DFT (r2SCAN) run on Ru4Al9In3 (P2/m) finished: theoretical density = 5.624 g cm⁻³, mean nearest-neighbour distance = 2.512 Å, lattice parameter a = 6.743 Å, unit cell dimension b = 6.352 Å, cell parameter along the c axis = 6.837 Å, ∠(a, c) of the conventional cell = 91.27 °
DFT (r2SCAN) run on Mg2 S3 Te1 Zn2 (No. 160) finished: theoretical density = 3.575 g cm⁻³, mean nearest-neighbour distance = 2.415 Å, lattice parameter a = 4.022 Å, cell parameter along the c axis = 40.10 Å, average Mg-site bond length (4 nearest neighbors) = 2.573 Å